Calculated properties

## CaSeS in Cc
LDA results
Ca-site bond length averaged over the 8 nearest neighbours: 2.914 Å